{"compound": "SiO(ads) → O(ads) + Si(ads) on Mo(110) with 16.9 Si atoms per nm² preadsorbed", "system": "periodic surface cell of 1.12 square nanometres", "method": "rev-vdW-DF2", "remark": "the barrier may be too high, as the path starts above the reactants' lowest state", "oxygen-silicon distance in the activated complex (bond being broken) [angstrom]": 2.32, "imaginary frequency of the transition state (magnitude, rigid slab) [cm^-1]": 141, "net Bader charge on the adsorbate in the activated complex [e]": -1.16, "ZPE correction to Ea,fwd [eV]": -0.02}